Calculated properties

r2SCAN meta-GGA predicts that the (21-31) surface of Zr3Cu4Si2 (P-62m) has a γ_surf of 2.1 J m-2.